DFT results

formula & space group & system & functional & remark & ΔE$_f$ [eV atom⁻¹] \\
\hline
Zn$_2$Pd$_2$Ba$_3$ & Immm & - & LDA & doubtful: it includes the strain energy of another functional's geometry & -0.37 \\
SnFe$_2$La & P6$_3$/mmc & - & r2SCAN & doubtful & -0.04 \\
Al$_6$MoNb & P4/mmm & - & MACE-MPA-0 (machine-learned potential) & - & -0.38 \\
Hf$_3$CN$_2$ & C2/m & C2/m atomic arrangement with 50% mixed pairs & PET-OMat-S (machine-learned potential) & - & -1.59 \\
SnCd$_2$SSe$_2$ & P$\bar{3}$m1 & - & PBEsol & - & -0.47 \\
Hg2SiS4 & I-42m & - & PBEsol+D3(BJ) & - & -0.48 \\
Co4AgFe & Pmm2 & - & HSE06 & doubtful: it includes the strain energy of another functional's geometry & 0.07 \\
RhCu5 & P2/m & - & r2SCAN & - & 0.02 \\